Calculations on Fe replacing Ga, with added H, close to the interface of the a-SiO2/a-InGaZnO4 heterostructure, model no. 2 (4.1 Å into the a-InGaZnO4 from interface 1) with DFT-HSE06 (remark: one site in one model; this method missed its lab check) yield an isotropic Fe-57 hyperfine coupling of the atom with the most spin (charge state +2) of -22.9 MHz.